Task: estimate the r²SCAN result for Ta replacing Cu at the Σ5 [001](310) symmetrical tilt boundary of fcc Cu (one Ta atom per 0.20 nm² of GB area, tension normal to the GB at 0 K, lateral lattice parameters fixed, 40-site bicrystal, minimum width 3.6 Å, GB spacing 12 Å) (remark: not checked against measurements).
Answer: change in the ideal tensile strength from the clean boundary's 27.3 %